DFT results

NbMoSn$_4$ (I4/mcm), tin-site antimony, 1 of 16 replaced by r2SCAN+SOC => N(E) within ~0.4 eV of E$_F$ 0.552 states/eV per atom
CaMg2Au2 (P4/mmm), neutral Mg vacancy, 30-atom cell by r²SCAN => average outward displacement of the defect's nearest neighbors -0.143 Å, greatest distance moved by any host atom 0.431 Å